Computed values

BaZn2B2 (I4/mmm) by RPBE → electronic DOS in a window of about ±0.2 eV centered on the Fermi energy 0.416 states/eV per atom
NiAs-type TiAs by optB86b-vdW → electronic DOS in a window of about ±0.2 eV centered on the Fermi energy 0.827 states/eV per atom, avg. Fermi velocity vF 2.906 10⁵ m/s
tetragonal HfWSi₂ (P4/mmm) by PBEsol → electronic DOS in a window of about ±0.2 eV centered on the Fermi energy 0.623 states/eV per atom, avg. Fermi velocity vF 3.856 10⁵ m/s
tetragonal TaTiN (P4/nmm), under biaxial strain of -1% in the (100) plane by r2SCAN → electronic DOS in a window of about ±0.2 eV centered on the Fermi energy 0.806 states/eV per atom, energy relative to the unstrained structure 2.790 meV per atom, average in-plane stress (tensile positive) -3.461 GPa
tetragonal LaTi₂Ga₂Sb (P4mm), under an applied pressure of 2 GPa by LDA → electronic DOS in a window of about ±0.2 eV centered on the Fermi energy 0.863 states/eV per atom
A15 V₃Au (Pm-3n) by LDA → electronic DOS in a window of about ±0.2 eV centered on the Fermi energy 1.823 states/eV per atom
hexagonal AlB₂ (P6/mmm) by WC → electronic DOS in a window of about ±0.2 eV centered on the Fermi energy 0.123 states/eV per atom
moncheite (PtTe₂), +3% [0001] uniaxial strain by r2SCAN+D3(BJ) → electronic DOS in a window of about ±0.2 eV centered on the Fermi energy 0.387 states/eV per atom, avg. Fermi velocity vF 5.375 10⁵ m/s, energy relative to the unstrained structure 1.940 meV per atom, uniaxial stress (tension positive) 0.854 GPa